## CuTiPS$_5$ (P$\bar{1}$)
HSE results
calculated bandgap: 1.40 eV

## Y$_6$Ni$_2$Al intermetallic (Immm)
r²SCAN results
remark: metallic, and in good metals electrons carry most of the heat
bulk/shear modulus ratio: 2.31
longitudinal sound velocity: 4.36 km/s
transverse sound velocity: 2.28 km/s
average sound velocity: 2.55 km/s
Debye temperature: 260 K
κ$_{ph}$,min: 0.58 W/(m·K)

## BaY$_4$Si$_3$O$_{13}$ (P6$_3$)
r²SCAN results
inverse volume compressibility: 136 GPa

## KAgZrSeS$_2$ (P2$_1$/m)
r²SCAN results
V$_{zz}$(Zr): 3.96 ×10²¹ V/m²
Zr quadrupolar asymmetry parameter η$_Q$: 0.97
Zr quadrupolar coupling constant C$_Q$ (absolute value): 16.9 MHz
highest nuclear quadrupole resonance frequency of zirconium: 4.48 MHz
V$_{zz}$(Se): 16.2 ×10²¹ V/m²
Se quadrupolar asymmetry parameter η$_Q$: 0.22